rev-vdW-DF2//r²SCAN+rVV10 run on Si(100)-(2×1), with one OH and one H on each dimer, and every OH on the same side of the row, etch step (*Si)2(*SiH)Si(OH) + HF(g) + H2O(g) → (*Si)2(*SiH)SiF + H2O(g) + H2O(g) (HF replacing OH, with H2O as the proton's relay), 1.18 nm² cell (remark: not checked against measurements) finished: co-adsorption energy of both molecules before reaction (negative if bound) = -1.41 eV, reaction energy (from the separated reactants to the separated products) = -0.33 eV, reaction energy (from the separated reactants to the adsorbed products, before desorption) = -1.06 eV, desorption energy of both gaseous products = 0.73 eV
rev-vdW-DF2//r²SCAN+rVV10 run on Si0.5Ge0.5(100), with OH on each dimer's Si and H on its Ge, on alternate sides of the row, etch step (*Ge)(*GeH)(*Si)Si(OH) + HF(g) + HF(g) → (*Ge)(*GeH)SiF(OH) + *SiH + HF(g) (HF breaking the Si-Si back bond, with a second HF as the proton's relay), at the Si that starts bonded to O at 1.66, Si at 2.36, Ge at 2.40 and Ge at 2.47 Å, whose 2.36 Å bond breaks, 1.22 nm² cell (remark: not checked against measurements; one random arrangement of the alloy) finished: co-adsorption energy of both molecules before reaction (negative if bound) = -1.39 eV, reaction energy (from the separated reactants to the separated products) = -0.82 eV, reaction energy (from the separated reactants to the separated products, at the best site found) = -0.94 eV, reaction energy (from the separated reactants to the adsorbed products, before desorption) = -1.27 eV